rhombohedral Ag$_2$Pt$_7$Sr$_3$ (#166)
functional: r2SCAN
V/N: 19.7 Å3/atom

Y5GaTe4 (I4/m)
functional: r²SCAN+rVV10
mean Y Bader volume: 17.3 Å³
mean Ga Bader volume: 37.0 Å³
mean Te Bader volume: 40.4 Å³